DFT results

Ti2Pt3Zn2 (R-3m, rhombohedral) | DFT (PBEsol) | mean atomic volume: 15.8 Å3/atom
HgBi2 (P-3m1), (0001) surface, 10.7 Å film | HSE06 hybrid DFT | DOS near E_F (about ±0.2 eV): 0.832 states/eV per atom
VSn2S4Se2 (C2/m, monoclinic), freestanding sheet, 1 layer | r2SCAN+D3(BJ) | average nearest-neighbour interatomic distance: 2.502 Å | thickness between the outermost atoms: 3.249 Å | length of lattice vector a: 3.587 Å | b: 19.02 Å
Cd4MnS4Se (I-4, tetragonal) | HSE06 hybrid DFT | theoretical widest gap in the density of states around E_F: 1.906 eV | theoretical HOMO-LUMO energy gap ΔE_HL: 1.906 eV | maximum atom-resolved spin moment: 4.465 Bohr magnetons
YTi2Co2 (I4/mmm, tetragonal), (100) facet, 16.4 Å film | BEEF-vdW (remark: doubtful: it includes the strain energy of another functional's geometry) | surface energy γ: 1.89 J m⁻²
CuIn3P2S2 (P-4m2), Cl substituting for S, 1 in 8 | HSE06 hybrid DFT (remark: doubtful: it includes the strain energy of another functional's geometry) | ΔE_sub: 0.87 eV
La2MnCo3As4 (P-4m2, tetragonal), phosphorus on the arsenic site (P_As) (site 2 of 3), 1 in 16 | DFT (PBEsol) (remark: not the ground state) | ΔE_sub: -0.65 eV
Cd5S2Te3 (Imm2), (100) surface, 6.6 Å film | HISS | ionisation energy: 6.29 eV
ZrCd3 (Pm-3m, cubic) | r2SCAN meta-GGA | length of lattice vector a: 4.387 Å
Cs4CrTe4 (I-42m, tetragonal), (110) facet, 15.9 Å film | DFT (PBEsol) | CBM depth below vacuum: 3.00 eV
ordered TiTa0.5Nb1.5 (P-1, triclinic) | DFT (PBEsol) | mean atomic volume: 17.2 Å3/atom
MnF2 (Pbcn) | r2SCAN meta-GGA | length of lattice vector a: 4.940 Å | b: 5.800 Å | c: 5.341 Å
SrMgAu5 (I-4m2, tetragonal), (100) facet, 3.6 Å film | DFT (PBEsol) | surface energy γ: 1.13 J m⁻²
V6IrRh (Pm-3, cubic) | DFT (PBEsol) | DOS near E_F (about ±0.4 eV): 0.882 states/eV per atom | enthalpy of mixing ΔH_mix from the Pm-3n end members V3Ir and V3Rh: 0.551 meV atom⁻¹
Ca2Ru3O8 (C2/m, monoclinic) | DFT (PBEsol) (remark: doubtful) | ΔE_f: -1.68 eV/atom
ZrTiPdIn (P4mm, tetragonal), (110) facet, 10.6 Å film | rev-vdW-DF2 (remark: doubtful: it includes the strain energy of another functional's geometry) | surface energy γ: 1.53 J m⁻²